Computed values

α-quartz SiO2 in P3221, Mg on Si's site next to interstitial Cu, charge +2, spin 3/2, about C1 symmetry by HSE06 -> integrated spin density summed over all Cu sites 0.77 electrons, integrated spin density summed over all Mg sites 0.00 electrons, integrated spin density summed over all O sites 2.26 electrons, integrated spin density summed over all Si sites -0.02 electrons
ZnO, Cu–Ga defect pair (CuZn–GaZn), charge state +1, total spin 1/2, approximate point group C1 by r²SCAN on HSE06 geometries -> integrated spin density summed over all Cu sites 0.68 electrons, integrated spin density summed over all Ga sites 0.00 electrons, integrated spin density summed over all O sites 0.30 electrons, integrated spin density summed over all Zn sites 0.02 electrons